DFT results

1. cubic Au$_{2}$MnMg (Fm$\bar{3}$m): HSE06 total magnetic moment per atom 1.15 μB per atom
2. orthorhombic AlNi$_{4}$ (Imma), (001) surface, 11.9-Å-thick slab: PBEsol total magnetic moment per atom 0.17 μB per atom
3. CoCu4Al5 (C2/m), (010) surface, 4.0 Å film: HISS total magnetic moment per atom 0.16 μB per atom
4. tetragonal CoCrVNb (I4/mmm): PBEsol total magnetic moment per atom 0.21 μB per atom
5. HfNb2VN4 (P3m1), (11-20) surface, 7.4 Å film: PBEsol total magnetic moment per atom 0.10 μB per atom
6. trigonal Ir$_{2}$Ba$_{4}$O$_{9}$ (P$\bar{3}$m1): v2-sregTM total magnetic moment per atom 0.27 μB per atom
7. calcium iridate, (001) thin film, about 10 Å thick, with selenium in place of the outermost oxygen: PBEsol total magnetic moment per atom 0.03 μB per atom
8. rhombohedral CuRhIrBa (R3m), (11$\bar{2}$0) surface, 6.5-Å-thick slab: r²SCAN total magnetic moment per atom 0.22 μB per atom
9. V4Fe5Ga (P4/mmm): r²SCAN (remark: doubtful) total magnetic moment per atom 0.50 μB per atom
10. tetragonal ZnRh$_{3}$Cr$_{2}$ (P4/mmm), (110) surface, 8.5-Å-thick slab: PBEsol total magnetic moment per atom 0.81 μB per atom
11. Co2AgCu (I4/mmm), (100) surface, 3.6 Å film: vdW-DF total magnetic moment per atom 0.91 μB per atom
12. TiMnSe4 (C2/m), sheet, 2 layers: HSE06 total magnetic moment per atom 0.52 μB per atom